We ran r2SCAN+U on NaMoSiO5 [C2/c] and found that its Js is 0.12 T.

When Fe6NiGe [C2/m] is calculated with r²SCAN, the Js is 2.10 T and the P(EF) is -56 %.